Simulation summary

HSE predicts that a Be dopant on a Si site (Be_Si) in 4H-CSi (lowest-energy configuration for each charge state) (remark: not checked against measurements) has a ΔV_rel (q = -2, EF = EV) of -0.5 Å3, a relaxation volume of the defect with charge -2, electron chemical potential at the CBM of -1.3 Å3, a biaxial strain coefficient of the formation energy ((001) plane, tensile strain positive) in charge state -2, Fermi energy at the valence-band maximum of 77 meV/% and a ∂E_form/∂ε for [100] uniaxial loading with free lateral relaxation, tensile strain positive, charge -2, Fermi energy at the VBM of 31 meV/%.

r2SCAN+rVV10 predicts that a Sr dopant on an In site (Sr_In) in zinc-blende AsIn (F-43m, no. 216) has a d_min(Sr–As), q = 0 of 2.88 angstrom, a Δr(Sr) from the lattice site, q = 0 of 1.12 angstrom, a d_min(Sr–As), q = -1 of 2.90 angstrom and a Δr(Sr) from the lattice site, q = -1 of 0.98 angstrom.

r²SCAN gives a complex of a C dopant on an O site and a C dopant on an O site (C_O–C_O) in α-quartz O2Si (charge 0, atom: Si with 3 O at 1.60 to 1.63 Å and 1 C at 1.86 Å, 1.9 Å from the defect) a net Bader charge on Si in the ground state of 3.11 e and a defect-induced change in the Bader charge on silicon of -0.12 e.

rev-vdW-DF2//r2SCAN+rVV10 predicts that the reaction [C2H3O2]* + Ru(cymene)(chd) → [C2H3O2]Ru(cymene)* + chd (Ru(cymene)(chd) = (1,3-cyclohexadiene)(p-cymene)ruthenium) at a full inhibitor layer of acetic acid (bound by AcOH + NH2* → C2H3O2* + NH3; 4.3 per nm²) on a-Si3N4 slab terminated by NH2 (4.3 nm⁻²) and NH (4.3 nm⁻²) (simulation cell cross-section 1.16 nm²) (remark: not checked against measurements; its edge-sharing tetrahedra may be unusually reactive; one patch of a glass that a learned potential made; the slab has a lower form) has a net reaction energy with reactants and products at infinite separation of 2.20 eV.

r²SCAN gives CsCl-type AuMg (remark: not checked against measurements) an areal ballistic conductance for transport normal to the (001) plane of 0.818 ×10¹⁵ S/m², an areal ballistic conductance for transport normal to the (110) plane of 0.851 ×10¹⁵ S/m², an areal ballistic conductance for transport normal to the (111) plane of 0.897 ×10¹⁵ S/m² and an average Sharvin conductance per unit area over all plane orientations of 0.853 ×10¹⁵ S/m².

transition-state theory on r2SCAN+rVV10 predicts that HfCl4 adsorbed on a full inhibitor layer of acetic acid (bound by AcOH → C2H3O2* + H*; 3.2 per nm²), less one molecule per cell, on bare C54-TiSi2(001) slab (simulation cell cross-section 1.57 nm²) (remark: not checked against measurements; the slab has a lower form; with estimated vibrations) has a molecular desorption activation energy from the local Arrhenius slope at 250 °C of 2.32 eV, a log10(ν_des / s⁻¹) for desorption of the intact molecule at 250 °C of 17.6, a common logarithm of k_des in s⁻¹ for the molecularly adsorbed species leaving intact at 150 °C of -10.0, a common logarithm of k_des in s⁻¹ for the molecularly adsorbed species leaving intact at 250 °C of -4.7 and a common logarithm of k_des in s⁻¹ for the molecularly adsorbed species leaving intact at 350 °C of -1.2.

LAK on r2SCAN geometries gives an O atom (bonded to 2 In, 1 Ga and 1 Zn; 3.14 Å from the defect) at an O vacancy (charge 0; the missing O was bonded to 2 In, 1 Ga and 1 Zn; nearest metals In at 2.0 Å, In at 2.1 Å, Ga at 2.4 Å, Zn at 2.4 Å and In at 3.2 Å) in glassy InGaZnO4 (remark: such values missed their lab check; a learned potential made the glass) a C_Q(¹⁷O) of 2.62 MHz.

GGA-PBEsol gives wurtzite-structure GaN with 8.33% of its cation sites occupied by Lu ((0001)-oriented film at +2% biaxial strain, single Ga44Lu4N48 special quasirandom structure) (remark: not checked against measurements) a thickness-extensional coupling factor squared, k_t² of 5.5 %.

detailed balance with unit sticking on r2SCAN+rVV10//rev-vdW-DF2 gives SiCl3I adsorbate on the silicon-terminated (112) face of tetragonal-phase MoSi2 (remark: the same calculation in rev-vdW-DF2 missed its lab check on binding energies) a log10 k_des(200 °C) in s⁻¹ of 11.6, a log10 k_des(300 °C) in s⁻¹ of 12.4 and a log10 k_des(400 °C) in s⁻¹ of 13.0.

harmonic transition-state theory on r2SCAN+rVV10//rev-vdW-DF2 predicts that SiH3Br* → SiH3* + Br* on the Si-terminated Mo5Si3(110) surface (remark: the same calculation in rev-vdW-DF2 missed its lab check on barriers; the barrier may be too low, as DFT didn't follow the whole path; it probably has a faster way to split) has a log₁₀ of the forward rate constant kf (s⁻¹) at 200 °C of 5.5, a log₁₀ of the forward rate constant kf (s⁻¹) at 300 °C of 6.8, a log₁₀ of the forward rate constant kf (s⁻¹) at 400 °C of 7.6, a log10 of the reverse rate constant in s⁻¹ at 300 °C, per site at unit coverages of -1.8 and a log10 of the reactive sticking probability at 300 °C of 0.0.

HSE06 on r2SCAN+rVV10 geometries predicts that the nonpolar orthorhombic Pbcn polymorph of Hf0.5Zr0.5O2 at an Ce cation fraction of 3.12% (zero external stress, random alloy modelled by one Zr16Hf15CeO64 SQS) (remark: not checked against measurements) has a HOMO energy relative to the polar Pca2_1 phase, anion-aligned of -0.34 eV and a CBM position referenced to the CBM of the polar Pca21 phase, using anion alignment of -0.13 eV.

r²SCAN predicts that an interstitial C atom (C_i) in corundum (Al2O3) (defect charge of +4) has an on-site force constant of C along the softest direction of 23.8 eV/Å², an intermediate principal value of the onsite force-constant tensor Φii of the carbon atom of 72.8 eV/Å² and a C self-force constant along the stiffest principal axis of 72.8 eV/Å².

HSE gives a complex of a Zn vacancy defect and a Li dopant on a Zn site (v_Zn–Li_Zn) in zincite (OZn) (lowest-energy configuration for each charge state) (remark: not checked against measurements) a change in charged-state formation energy at EF = VBM, q = -1, hydrostatic ΔV/V = -1.5% of 3 meV, a change in charged-state formation energy at EF = VBM, q = -1, hydrostatic ΔV/V = +1.5% of -29 meV, a change in defect formation energy at -2% biaxial strain in the (001) plane for charge state -1, with the Fermi level at the VBM of -57 meV, a change in defect formation energy at +2% biaxial strain in the (001) plane for charge state -1, with the Fermi level at the VBM of -67 meV, a change in defect formation energy at -1% strain under uniaxial stress along [100] for charge state -1, most favorable orientation, Fermi level at the VBM of -21 meV and a change in defect formation energy at +1% strain under uniaxial stress along [100] for charge state -1, most favorable orientation, Fermi level at the VBM of -21 meV.

HSE06 on r2SCAN geometries gives the O atom (of those within 4 Å) whose 1s level changes most at an O vacancy holding one H (charge -1; with two electrons trapped on metals) in amorphous oxide of Ga and Zn in the atomic ratio 1:5 (remark: such values missed their lab check; a learned potential made the glass; some sites may ionize in a larger cell; most sites are probably less stable than at charge +1) an average absolute ¹⁷O quadrupole coupling constant C_Q for 6 sites of 2.99 MHz, a min abs(C_Q) of ¹⁷O over 6 sites of 1.09 MHz, a max abs(C_Q) of ¹⁷O over 6 sites of 4.22 MHz and a site-to-site variation in the absolute ¹⁷O quadrupole coupling constant C_Q (1σ, 6 sites) of 1.33 MHz.

r2SCAN+rVV10 gives the reaction O-[C6H11]* + HfCp(NMe2)3 → O-Hf(C5H5)(NMe2)2* + [C6H11]NMe2 (HfCp(NMe2)3 = (cyclopentadienyl)tris(dimethylamido)hafnium) at a full inhibitor layer of 3-hexyne (bound by hexyne + H* → C6H11*; 2.5 per nm²) on amorphous HfO2 surface with an OH density of 6.7 nm⁻² (simulation cell cross-section 1.19 nm²) (remark: not checked against measurements; one patch of a glass that a learned potential made) an adsorbed-product state energy with respect to the isolated reactants of -0.75 eV.

r2SCAN+rVV10 predicts that benzotriazole adsorbed on Si0.5Ge0.5(100)-(2×1), with one H on each dimer atom (intact molecule, surface coverage 0.82 nm^-2) (remark: one random arrangement of the alloy) has a net Bader charge of the adsorbate of -0.01 e and an adsorption-induced vacuum level shift of -0.01 eV.